Simulation summary

Within DFT-HSE06, Ti4VGe3 (space group No. 140) (remark: doubtful: it includes the strain energy of another functional's geometry) is found to have a ΔHf of -0.72 eV/atom.
The (101) surface of Fe3B2 (space group P4/mbm) (6.3 Å film) was studied in DFT-PBEsol, where its magnetic moment equals 1.03 Bohr magnetons per atom.